Within GGA-PBEsol, Co₃Pd₄Sn₄ (P3m1) is found to have a volume of 15.8 A^3/atom.
Within revPBE, PdNi2 (P-3m1) is found to have a DOS near EF (about ±0.2 eV) of 1.710 states/eV per atom, a Fermi-surface average of vF of 2.463 10⁵ m/s, a spin polarization around the Fermi energy of -77.54 % and a largest on-site spin moment of 0.803 μ_B.